DFT results

When Sc2S in P63mc, #186 is calculated with DFT-PBEsol, the resistivity times mean free path, ρλ (along c) is 21.30 10⁻¹⁶ Ω m².
When Nb2TiAu2 in I4/mmm, #139 (cell parameters taken from Nb2VAu2) is calculated with DFT-PBEsol, the resistivity times mean free path, ρλ (along c) is 17.77 10⁻¹⁶ Ω m².
When Ni3InAl2 in P4/mmm, #123 is calculated with DFT (r2SCAN), the resistivity times mean free path, ρλ (along c) is 15.02 10⁻¹⁶ Ω m².
We ran DFT (r2SCAN) on Ca2Ag in I4/mcm, #140 and found that its resistivity times mean free path, ρλ (along c) is 13.88 10⁻¹⁶ Ω m².
When ZrPtIn in P63/mmc, #194 is calculated with DFT (r2SCAN), the resistivity times mean free path, ρλ (along c) is 9.600 10⁻¹⁶ Ω m².
When Pd5Ag in P4/mmm is calculated with DFT (r2SCAN), the resistivity times mean free path, ρλ (along c) is 13.64 10⁻¹⁶ Ω m².
When NbTa4Mo in P3m1 is calculated with DFT (r2SCAN), the resistivity times mean free path, ρλ (along c) is 7.533 10⁻¹⁶ Ω m².
We ran DFT (r2SCAN) on barium disilicide in P63/mmc, #194 and found that its resistivity times mean free path, ρλ (along c) is 28.94 10⁻¹⁶ Ω m².
We ran DFT (r2SCAN) on tantalum diantimonide in P4/nmm, #129 (cell parameters taken from HfSb2) and found that its resistivity times mean free path, ρλ (along c) is 33.68 10⁻¹⁶ Ω m².
When Ag2GaAl2 in P-3m1 (on the lattice of Pd2GaAl2) is calculated with DFT-PBEsol, the resistivity times mean free path, ρλ (along c) is 14.37 10⁻¹⁶ Ω m².
We ran DFT (r2SCAN) on ordered Ba0.5Sr1.5Zn in P4mm, #99 and found that its resistivity times mean free path, ρλ (along c) is 32.58 10⁻¹⁶ Ω m².
When MoGaSb in I4mm, #107 (cell parameters taken from MoAlSb) is calculated with DFT (r2SCAN), the resistivity times mean free path, ρλ (along c) is 69.16 10⁻¹⁶ Ω m².
When YTa2Si2C in P4/mmm, #123 is calculated with DFT (r2SCAN), the resistivity times mean free path, ρλ (along c) is 30.57 10⁻¹⁶ Ω m².
When Sr2Pt3Sn in R-3m, #166 (cell parameters taken from Sr2Rh3Sn) is calculated with DFT (r2SCAN), the resistivity times mean free path, ρλ (along c) is 8.690 10⁻¹⁶ Ω m².
We ran DFT (r2SCAN) on Ta3Mo2 in I4/mmm and found that its resistivity times mean free path, ρλ (along c) is 9.470 10⁻¹⁶ Ω m².
We ran DFT-PBEsol on Zn2LaInSi in I4mm, #107 and found that its resistivity times mean free path, ρλ (along c) is 31.52 10⁻¹⁶ Ω m², its elastic constant C11 is 122.1 GPa, its elastic constant C12 is 47.59 GPa, its elastic constant C13 is 66.14 GPa, its elastic constant C33 is 114.4 GPa and its elastic constant C44 is -36.94 GPa.
When Hf4PdGa in I422, #97 is calculated with DFT (r2SCAN), the resistivity times mean free path, ρλ (along c) is 10.58 10⁻¹⁶ Ω m².
We ran DFT (r2SCAN) on PdMg5 in P-62m, #189 and found that its resistivity times mean free path, ρλ (along c) is 11.03 10⁻¹⁶ Ω m².
When Ti3Zn2Ga in P-3m1 (on the lattice of Sc3Zn2Ga) is calculated with DFT (r2SCAN), the resistivity times mean free path, ρλ (along c) is 17.07 10⁻¹⁶ Ω m².
We ran DFT (r2SCAN) on Sr2IrCuC in P4/mmm, #123 and found that its resistivity times mean free path, ρλ (along c) is 8.155 10⁻¹⁶ Ω m².
When PtCd in P4/nmm is calculated with DFT-PBEsol, the resistivity times mean free path, ρλ (along c) is 14.78 10⁻¹⁶ Ω m².